Q: What does r²SCAN give for TiVCo in Cmcm, orthorhombic?
A: The mean spins with what they induce (Co) is 0.82 μB.